At the r2SCAN+rVV10//rev-vdW-DF2 level, the reaction of adsorbed Ta(CH3O)3N with adsorbed H to form adsorbed Ta(CH3O)2N and CH3OH on the N-terminated (10-11) surface of ε-TaN (remark: the same calculation in rev-vdW-DF2 missed its lab check; the saddle is only one stage's, and another may be higher; DFT didn't follow the whole path) shows a ΔE‡ from the separately adsorbed reactants of 2.27 eV.
At the r2SCAN+rVV10//rev-vdW-DF2 level, the reaction Ru(CH2CHCHCH2)(PhEt)* + O* → Ru(PhEt)* + CH2CHCHCH2O* on Ru(10-15) (PhEt: ethylbenzene) (remark: the same calculation in rev-vdW-DF2 missed its lab check; only an estimate, as no saddle converged) shows a ΔE‡ from the separately adsorbed reactants of 1.05 eV.
According to RPBE//rev-vdW-DF2, the step in which adsorbed CH3NCCH2 and adsorbed O react to give adsorbed CH2CNCH2 and adsorbed OH on Cu(111) has a ΔE‡ from the separately adsorbed reactants of 0.68 eV.
At the rev-vdW-DF2 level, the reaction NbCl2* + H* → NbCl* + HCl* on Si-terminated NbSi2(10-12) (remark: this method missed its lab check; the surface itself rearranges) shows a ΔE‡ from the separately adsorbed reactants of 1.65 eV.
According to r2SCAN+rVV10//rev-vdW-DF2, the step in which adsorbed CHCCHCHCC and adsorbed O react to give adsorbed CCCHCHCC and adsorbed OH on Mo(111) (remark: the same calculation in rev-vdW-DF2 missed its lab check) has a ΔE‡ from the separately adsorbed reactants of 1.28 eV.
At the rev-vdW-DF2 level, the step in which adsorbed CH2CHCHCH2 and adsorbed O react to give adsorbed CH2CHCHCH and adsorbed OH on Rh(111) (remark: this method missed its lab check) shows a ΔE‡ from the separately adsorbed reactants of 1.40 eV.
At the RPBE//rev-vdW-DF2 level, the reaction TiCp2* + H* → Ti(Cp)* + CpH* on Al-terminated Al3Ti(110) (remark: a bond is so stretched that an adsorbate may be little more than its pieces; a lower path, on which other bonds change too, may exist; the barrier may be far too high, as the path may not begin at the reactant's lowest pose; the path may not begin at the reactant's pose; DFT didn't follow the whole path) shows a ΔE‡ from the separately adsorbed reactants of 0.66 eV.
At the r2SCAN+rVV10//rev-vdW-DF2 level, Al(CH3)2ClF* + RuF4* → Ru(CH3)F4* + Al(CH3)ClF* on RuAl(100) (Al termination) (remark: the same calculation in rev-vdW-DF2 missed its lab check; the barrier may be too low, as DFT didn't follow the whole path) shows a ΔE‡ from the separately adsorbed reactants of 0.85 eV.